compound & case & functional & Bader atomic charge q(Cu) in the electronic ground state [e] & Bader charge on Cu in the core-hole state, including the charge of the hole [e] \\
\hline
bare Cu(111) & surface Cu atom (bonded to H and 9 Cu, and to Si of the adsorbate; level with the adsorbate-free surface's top heavy atom; one of 2 alike) beside intact adsorbed SiH2(NEt2)2, coverage 0.67 per nm² & r2SCAN on r2SCAN+rVV10 geometries & -0.01 & 0.50 \\